DFT results

We ran r2SCAN on BiCaO4Sb (#12) and found that its electron effective mass is 0.66 m₀.